First-principles data

At the band alignment (HSE06, as a correction to r2SCAN+rVV10) level, a (1 1 1) slab of Cs2NaAsBr6 (Fm-3m, no. 225) (remark: about 0.4 eV more on a face of like energy) shows a HSE06 limiting driving force for water splitting at pH 7 on the most stable surface of 0.38 eV.
At the band alignment (HSE06, as a correction to r2SCAN+rVV10) level, a (0 0 1) slab of Ag2HgSiTe4 (I-42m, no. 121) shows a HSE06 limiting driving force for water splitting at pH 7 on the most stable surface of -0.35 eV.
At the band alignment (HSE06, as a correction to r2SCAN+rVV10) level, a (0 0 1) slab of BaCdS2 (Pnma, no. 62) (remark: about 0.6 eV less on a face of like energy) shows a HSE06 limiting driving force for water splitting at pH 7 on the most stable surface of 0.21 eV.
At the band alignment (HSE06, as a correction to r2SCAN+rVV10) level, the (110) surface of Sr2CaTi3O9 (P4/mmm) (remark: the crystal distorts in a learned potential) shows a HSE06 limiting driving force for water splitting at pH 7 on the most stable surface of 0.22 eV.
According to band alignment (HSE06, as a correction to r2SCAN+rVV10), a (1 1 1) slab of elpasolite cesium sodium scandium chloride (remark: about 0.6 eV more on a face of like energy) has a HSE06 limiting driving force for water splitting at pH 7 on the most stable surface of 1.45 eV.